Computed values

- clean GaN(0001) with N adatoms, strained by −3.0% in its plane, reaction 2 N (adatoms) → N2(g) (desorption of a group V dimer) at two adatoms in neighbouring hollows (bare N and bare N), not counting the cost of moving one adatom there from the 2×2 pattern, 0.99 nm² cell: RPBE//r²SCAN+rVV10 (remark: not checked against measurements) energy of reaction to the separated products -0.44 eV